InGa₂PAs₂ (Imm2, no. 44) by LDA (remark: doubtful: it includes the strain energy of another functional's geometry) -> enthalpy of mixing ΔH_mix from the Imm2 end members Ga₃PAs₂ and In₃PAs₂ 4.480 meV atom⁻¹